* FrH2I [Pmmn]: r²SCAN+rVV10 shifted to the HSE06 gap zero-frequency electronic refractive index 1.72, high-frequency relative permittivity 2.97, n at 589 nm 1.76, birefringence in the long-wavelength limit 0.044, birefringence (λ = 589 nm) 0.048, V-number 28